Simulation summary

Ti4Ir2Co (R-3m) / PET-OMat-S (machine-learned potential) / G_Hill 52.04 GPa / Young's modulus (Voigt–Reuss–Hill average) 141.6 GPa / C11 244.6 GPa / C12 136.8 GPa / C13 133.2 GPa / C33 228.8 GPa
double perovskite Ba2NaO6I / SevenNet-l3i5 (machine-learned potential) / G_Hill 44.06 GPa / Young's modulus (Voigt–Reuss–Hill average) 111.1 GPa / C11 136.2 GPa / C12 47.78 GPa / C44 43.94 GPa / Poisson's ratio ν_H in the Hill approximation 0.260
tetragonal In4NPAs2 (P-4m2) / MACE-MPA-0 (machine-learned potential) / G_Hill 25.50 GPa / Young's modulus (Voigt–Reuss–Hill average) 68.08 GPa / C11 109.2 GPa / C12 40.47 GPa / C13 57.22 GPa / C33 91.17 GPa
rhombohedral Ti2WVC4 (R-3m) / MACE-MPA-0 (machine-learned potential) / G_Hill 187.2 GPa / Young's modulus (Voigt–Reuss–Hill average) 469.0 GPa / C11 576.5 GPa / C12 189.0 GPa / C13 213.0 GPa / C33 468.8 GPa
tetragonal In2Er2La2O (I4/mmm) / SevenNet-l3i5 (machine-learned potential) / G_Hill 16.64 GPa / Young's modulus (Voigt–Reuss–Hill average) 45.98 GPa / C11 95.48 GPa / C12 61.10 GPa / C13 48.12 GPa / C33 82.00 GPa
Zn7BeSe7Te (P3m1) / PET-OMAD-S (machine-learned potential) / G_Hill 28.50 GPa / Young's modulus (Voigt–Reuss–Hill average) 74.19 GPa / C11 100.2 GPa / C12 46.61 GPa / C13 35.69 GPa / C33 125.0 GPa
Sm2ZnSi (P4/mmm) / SevenNet-0 (machine-learned potential) / G_Hill 16.62 GPa / Young's modulus (Voigt–Reuss–Hill average) 45.69 GPa / C11 84.06 GPa / C12 38.01 GPa / C13 57.57 GPa / C33 75.58 GPa
SrPbMgH6 (P3m1), on the lattice of BaSrMgH6 / r2SCAN meta-GGA / G_Hill 15.21 GPa / Young's modulus (Voigt–Reuss–Hill average) 37.25 GPa / C11 55.50 GPa / C12 9.78 GPa / C13 7.92 GPa
hexagonal ordered YHf0.5Ti0.5Zn6 (P-6m2) / MACE-MPA-0 (machine-learned potential) / G_Hill 27.17 GPa / Young's modulus (Voigt–Reuss–Hill average) 72.35 GPa / C11 92.37 GPa / C12 61.55 GPa / C13 48.02 GPa / C33 152.3 GPa
tetragonal Au3Ti4 (I4/mmm) / MACE-MPA-0 (machine-learned potential) / G_Hill 58.54 GPa / Young's modulus (Voigt–Reuss–Hill average) 154.9 GPa / C11 187.0 GPa / C12 127.5 GPa / C13 125.5 GPa / C33 179.5 GPa
hexagonal Bi2FeTa6 (P-62m) / MACE-MPA-0 (machine-learned potential) / G_Hill 54.94 GPa / Young's modulus (Voigt–Reuss–Hill average) 149.3 GPa / C11 227.7 GPa / C12 149.5 GPa / C13 147.8 GPa / C33 242.4 GPa
cubic Li9NTe3 (Pm-3m) / MACE-MPA-0+D3(BJ) (machine-learned potential) / G_Hill 32.29 GPa / Young's modulus (Voigt–Reuss–Hill average) 76.88 GPa / C11 75.25 GPa / C12 24.45 GPa / C44 37.92 GPa / Poisson's ratio ν_H in the Hill approximation 0.190